DFT results

| Formula | Symmetry | System | Theory | Remark | Substitution energy E_sub [eV] |
|---|---|---|---|---|---|
| Mn2FeAl | P4mm | Cr_Mn (next to 4 Al and 8 Mn), substitution level 1/16 | DFT-PBEsol | doubtful | 0.48 |
| Ruddlesden-Popper Ba2ZrO4 | - | Rb_Ba, substitution level 1/10 | DFT-r2SCAN | - | 4.47 |